{"formula": "orthorhombic CaPt5Si3", "sg": "Cmcm, orthorhombic", "xc": "r2SCAN", "formation energy per atom [eV per atom]": -0.8}
{"formula": "orthorhombic Fe5Ni6Ge", "sg": "Immm, orthorhombic", "xc": "r2SCAN", "formation energy per atom [eV per atom]": -0.1}
{"formula": "monoclinic BaGe7N10", "sg": "Pc, monoclinic", "xc": "r2SCAN", "formation energy per atom [eV per atom]": -0.3}
{"formula": "Ba2Sb2S5", "sg": "Ima2", "xc": "r2SCAN+rVV10", "formation energy per atom [eV per atom]": -1.2}
{"formula": "tetragonal UNp4S10", "sg": "I4/m, tetragonal", "xc": "r2SCAN", "formation energy per atom [eV per atom]": -1.9}
{"formula": "monoclinic Co2PuBr8", "sg": "C2/m, monoclinic", "xc": "r2SCAN+U+rVV10", "formation energy per atom [eV per atom]": -1.0}
{"formula": "monoclinic RaCrN3", "sg": "P21/m, monoclinic", "xc": "r2SCAN", "formation energy per atom [eV per atom]": -0.7}
{"formula": "monoclinic MoNi3Pt2", "sg": "C2/m, monoclinic", "xc": "r2SCAN", "formation energy per atom [eV per atom]": -0.1}